ZrCu2Cd (space group Fm-3m)
functional: rMS-RPBEl
DOS within ~0.2 eV of EF: 0.358 states/eV per atom
mean Fermi speed: 5.630 10⁵ m/s

BaIrSnO6 (space group P312), constrained to the BaIrGeO6 lattice
functional: GGA-PBEsol
DOS within ~0.2 eV of EF: 0.397 states/eV per atom
degree of spin polarisation around EF: 43.99 %
maximum atom-resolved spin moment: 1.127 Bohr magnetons

La4Pd2Zn2BC (space group I4/mmm)
functional: TM
DOS within ~0.2 eV of EF: 0.678 states/eV per atom

Ti3MoIr2 (space group Cmmm), (001) in-plane biaxial strain of +1%
functional: HSE
DOS within ~0.2 eV of EF: 0.171 states/eV per atom
total energy per atom referenced to zero strain: 4.652 meV atom⁻¹
mean in-plane normal stress in the tension-positive convention: 4.946 GPa

Ti2W3 (space group R-3m), +3% biaxial strain in (0001), no Poisson relaxation
functional: GGA-PBEsol
DOS within ~0.2 eV of EF: 1.216 states/eV per atom
total energy per atom referenced to zero strain: 42.41 meV atom⁻¹
mean in-plane normal stress in the tension-positive convention: 13.48 GPa

ScZrZn2 (space group Fm-3m)
functional: vdW-DF-cx
DOS within ~0.2 eV of EF: 0.933 states/eV per atom
mean Fermi speed: 2.536 10⁵ m/s

Rh2In2Sn (space group P-3m1)
functional: optB86b-vdW
DOS within ~0.2 eV of EF: 0.457 states/eV per atom

ordered Sr0.5Ca0.5AgAuSi2 (space group C222), constrained to the SrCaAg2Cu2Si4 lattice
functional: HSE
DOS within ~0.2 eV of EF: 0.222 states/eV per atom

TaNb2 (space group Cmcm)
functional: PBEsol+SOC
DOS within ~0.2 eV of EF: 1.510 states/eV per atom

Ca3ZnO (space group Pm-3m)
functional: GGA-PBEsol
DOS within ~0.2 eV of EF: 0.667 states/eV per atom
arithmetic mean of the Voigt and Reuss shear moduli: 34.52 GPa
Hill-averaged Young's modulus: 84.53 GPa
single-crystal elastic constant C11: 85.38 GPa
single-crystal elastic constant C12: 34.00 GPa
single-crystal elastic constant C44: 42.07 GPa

TaNbIn (space group I4mm)
functional: GGA-PBEsol
DOS within ~0.2 eV of EF: 0.751 states/eV per atom
mean Fermi speed: 3.635 10⁵ m/s
arithmetic mean of the Voigt and Reuss shear moduli: 76.08 GPa
Hill-averaged Young's modulus: 195.5 GPa
single-crystal elastic constant C11: 222.5 GPa
single-crystal elastic constant C12: 155.0 GPa

ordered Sn0.25Ge0.75 (space group R3m)
functional: r²SCAN
DOS within ~0.2 eV of EF: 0.035 states/eV per atom

TaNb2W3 (space group Amm2)
functional: LDA
DOS within ~0.2 eV of EF: 0.667 states/eV per atom

SnCd3Se2Te2 (space group R3m)
functional: N12
DOS within ~0.2 eV of EF: 0.167 states/eV per atom

BaRh2P2 (space group I4/mmm)
functional: GGA-PBEsol
DOS within ~0.2 eV of EF: 0.630 states/eV per atom

Mo3SSe2Te3 (space group P3m1)
functional: rVV10
DOS within ~0.2 eV of EF: 0.433 states/eV per atom

Sn3SiGe4 (space group Cm), +1.5% uniaxial strain along [001]
functional: HSE
DOS within ~0.2 eV of EF: 0.033 states/eV per atom
total energy per atom referenced to zero strain: 1.627 meV atom⁻¹
uniaxial tensile stress (negative in compression): 1.287 GPa

TiSn2Te6 (space group P-31m)
functional: mTASK
remark: doubtful
DOS within ~0.2 eV of EF: 0.553 states/eV per atom

SrCaPt3Zn (space group R3m), at 15 GPa
functional: HSE
DOS within ~0.2 eV of EF: 0.200 states/eV per atom

CuAl2-type AgIn2, (001) in-plane biaxial strain of -1%
functional: LDA
DOS within ~0.2 eV of EF: 0.392 states/eV per atom

Ti2ZrMoN4 (space group P-6m2)
functional: r²SCAN
DOS within ~0.2 eV of EF: 0.736 states/eV per atom

GeHf3C3Sn (space group Amm2)
functional: r²SCAN
DOS within ~0.2 eV of EF: 0.331 states/eV per atom

TaRuNiCu (space group Pmmm)
functional: HISS
DOS within ~0.2 eV of EF: 0.131 states/eV per atom
arithmetic mean of the Voigt and Reuss shear moduli: 110.8 GPa
Hill-averaged Young's modulus: 289.3 GPa
Poisson's ratio (Hill): 0.305
speed of sound (longitudinal, polycrystalline): 5.539 km s⁻¹
transverse wave speed cT in a polycrystalline solid: 2.933 km s⁻¹

AlSc2In (space group Cmcm)
functional: HSEsol
DOS within ~0.2 eV of EF: 0.379 states/eV per atom